compound, space group, method, remark, heat of formation [eV/atom]
tetragonal FeNiCo2, No. 123, DFT (PBE), -, 0.0
Pb2HfTiO6, R3m, DFT (PBEsol), doubtful: it includes the strain energy of another functional's geometry, -2.4
TiMoCu2, Pmn21, vdW-DF, -, 0.2
rhombohedral Sb2SSeTe, No. 160, PBE+D3(BJ), -, -0.2
trigonal NbSeTe, No. 164, PET-MAD-S 1.6 (machine-learned potential), doubtful: it includes the strain energy of another functional's geometry, -0.7
tetragonal RuHfBa2O6, No. 123, DFT (PBEsol), not the ground state; doubtful, -2.7
tetragonal MoWRe2O12, No. 99, DFT (r2SCAN), doubtful: it includes the strain energy of another functional's geometry, -1.9
monoclinic Al2Ga2InSb5, No. 8, SevenNet-l3i5 (machine-learned potential), -, -0.1